First-principles data

## Pca2₁ Hf₀.₇₅Zr₀.₂₅O₂ with 3.12% Si on the cation sites, fully relaxed Hf₂₃Zr₈SiO₆₄ supercell, one special quasi-random structure
r2SCAN+rVV10 results
mean Bader charge on Si atoms: 3.29 e
mean Bader charge on Hf atoms: 2.73 e
mean Bader charge on Zr atoms: 2.69 e
mean Bader charge on O atoms: -1.37 e

## wurtzite Al0.75Sc0.25N with Si on 6.25% of the cation sites and compensating vacancies on 2.08% of the cation sites, (0001) film at -2% biaxial strain, one quasi-random Al32Sc12Si3N48 cell
r2SCAN+rVV10 results
mean Bader charge on Si atoms: 3.15 e